First-principles data

formula	symmetry	case	functional	remark	Huang–Rhys factor S for relaxation in charge state -1 from the geometry of charge state -2	accepting-mode phonon energy ħΩ for charge state -1, along the -1/-2 configuration coordinate [meV]	Huang–Rhys factor S for relaxation in charge state -2 from the geometry of charge state -1	accepting-mode phonon energy ħΩ for charge state -2, along the -1/-2 configuration coordinate [meV]	emission linewidth at 0 K for electron capture by the -1 charge state [eV]	emission FWHM at 0 K for hole capture in charge state -2 [eV]
quartz (silica)	P3221, No. 154	N_O-F_i pair, net spin moment: 1 μB for charge -1, 0 μB for charge -2	hybrid DFT (HSE06)	it has rearranged away from the named sites; the pair isn't bound at some charges; one vibration describes it poorly; such values missed their lab check	52	26	72	30	0.50	0.48